| Formula | Symmetry | Functional | Remark | Energy relative to the composition-weighted average of MgAuGa and MgAuAl in their F-43m forms [meV per atom] |
|---|---|---|---|---|
| AlAu4Ga3Mg4 | P-43m | SCAN | doubtful: it includes the strain energy of another functional's geometry | -1.206 |